α-SnO in P4/nmm, sheet, 3 layers by r²SCAN+D3(BJ) => ionization potential 4.42 eV; vs experiment: SnO (P4/nmm): ionisation energy = 4.65 eV (film, p-type, measured in air, photoelectron spectroscopy in air)